Mg6CoNiAu4 (I4/mmm) by DFT-r2SCAN (remark: doubtful: the cell and its end members may not have kept one structure) => energy of mixing ΔE<sub>mix</sub> (reference states: Mg<sub>3</sub>NiAu<sub>2</sub> and Mg<sub>3</sub>CoAu<sub>2</sub>, both in space group P4/mmm) -34.50 meV per atom